RhNi2AgAl4 [No. 123]
functional: PW91
density of states within about 0.2 eV of the Fermi level: 0.425 states/eV per atom

Mg2AlGa3O8 [No. 166]
functional: SevenNet-l3i5 (machine-learned potential)
energy of formation: -2.34 eV/atom

PtPdSi2 [No. 11]
functional: DFT (PBEsol)
shortest distance from Pt to its first shell of neighbours: 2.430 Å
longest distance from Pt to its first shell of neighbours: 2.912 Å

C15 ZrV2 [Fd-3m], -1% biaxial strain in the (110) plane
functional: DFT (PBEsol)
density: 6.742 g/cm³
mean distance to the nearest neighbour: 2.690 Å
shortest distance from V to its first shell of neighbours: 2.539 Å
longest distance from V to its first shell of neighbours: 2.608 Å
strain normal to the (110) plane: 1.706 %
experimental value: unstrained ZrV2 (Fd-3m): density 6.4 g/cm³